H2O(ads) → OH(ads) + H(ads) on Me-amd-precovered (2.5 nm⁻²) Rh(111), 1.57 nm² cell, Me-amd: N,N'-dimethylacetamidinate by r2SCAN+rVV10//rev-vdW-DF2 (remark: not checked against measurements; the slab's lower magnetic state isn't used) → ΔE_r (each adsorbed species calculated separately) -0.17 eV